{"compound": "ordered BeMgSe0.5Te1.5", "space_group": "R3m", "method": "r2SCAN", "calculated minimum direct band gap [eV]": 2.771}